Computed values

Within optPBE-vdW, IrNiCu2 (Pmm2) is found to have a formation energy from the elements of 0.1 eV/atom.
Within rVV10, MnVSe4 (P2/m) is found to have an average DOS within approximately ±0.4 eV of the Fermi level of 0.553 states/eV per atom, a spin polarization P close to the Fermi level of 50.20 %, a highest Γ-point phonon frequency of the simulation cell of 265.1 cm⁻¹, a maximum atom-resolved spin moment of 3.046 μB and an excess enthalpy over a mechanical mixture of P-3m1 MnSe2 and P-3m1 VSe2 of 12.06 meV atom⁻¹.
Within GGA-PBEsol, Li2ZnSnSeTe3 (Cm) is found to have a formation energy from the elements of -0.6 eV/atom.
Within SevenNet-l3i5 (machine-learned potential), SrAu2Al3 (P6/mmm) is found to have a lowest zone-centre optic mode frequency (negative when imaginary) of 57.51 cm⁻¹.
Within optB86b-vdW, Cd4PbS4Se (R3m) is found to have a hole conductivity effective mass (directional harmonic mean) of 0.389 m_0.
MgZr4Cu (P4/mmm) was studied in SevenNet-l3i5 (machine-learned potential), where its formation energy from the elements equals 0.0 eV/atom.
Ti4Pt4In2BiSb (I-4) (+4.5% uniaxial strain along [110]) was studied in HSE, where its theoretical energy band gap equals 1.0 eV.
Within optB88-vdW, ordered Mg0.2Zn0.8Se (I-4) (remark: doubtful: it includes the strain energy of another functional's geometry) is found to have a formation energy from the elements of -0.8 eV/atom.
Within PET-OMat-S (machine-learned potential), YCoP2 (I-4m2) is found to have a lowest zone-centre optic mode frequency (negative when imaginary) of 165.3 cm⁻¹.
Within GGA-PBEsol, BeTa (Cmcm) is found to have a formation energy from the elements of -0.2 eV/atom.
Within r2SCAN+D3(BJ)-ATM, ordered Sc0.4In0.4Al0.2N (R3m) (under 2 GPa) is found to have a theoretical energy band gap of 2.2 eV.
Within HSE, SrAuPdSi2 (I-4m2) is found to have an average DOS within approximately ±0.2 eV of the Fermi level of 0.338 states/eV per atom, a Hill shear modulus of 47.22 GPa, a Hill-averaged Young's modulus of 122.3 GPa, a c11 of 164.7 GPa, a c12 of 48.34 GPa and a c13 of 76.65 GPa.
Within LAK, NaAgTe (P6_3/mmc) is found to have a volume of 28 Å³ per atom.
Within MS-B86bl, BaAgZnAs2 (I-4m2) is found to have a formation energy from the elements of -0.6 eV/atom.
BaPt2Zn2 (I4/mmm) (shear strain of +2.25% between the [100] and [001] directions) was studied in HISS, where its theoretical energy band gap equals 0.0 eV.
Within SevenNet-l3i5+D3(BJ) (machine-learned potential), AgAuS (P21/m) (+2% biaxial strain in the (100) plane, other dimensions held) (remark: without LO-TO splitting) is found to have a highest-frequency Γ mode without LO–TO splitting of 318 cm⁻¹.